First-principles data

Q: What does PET-OMat-S (machine-learned potential) give for a neutral tungsten-on-molybdenum antisite defect (W_Mo) in MoWSi4 in Cmme, No. 67 (36-atom supercell, referenced to the pure elements)?
A: The E_f is 0.47 eV.

Q: What does LDA give for YLuCl6 in C2?
A: The harmonic average of the effective mass of holes over crystal directions is 1.384 m0.

Q: What does vdW-DF-cx give for a (11-20)-oriented surface of anti-NiAs-type niobium(III) nitride (thickness t = 4.5 Å)?
A: The mean density of states in a window of roughly ±0.2 eV centred on EF is 0.785 states/eV per atom.

Q: What does GGA-PBE give for a (010)-oriented surface of Ag2Na3Cl5 in Immm, No. 71 (thickness t = 11.0 Å)?
A: The theoretical Eg^dir is 2.160 eV.